1. an extra Pd atom in amorphous Ru70Ta30, relaxed from the largest voids, mean over sites: r2SCAN (remark: this method missed its lab check; a learned potential made the glass; some hops end in hardly any well; single hops understate the barrier to diffusion) barrier of the easiest single hop 1.83 eV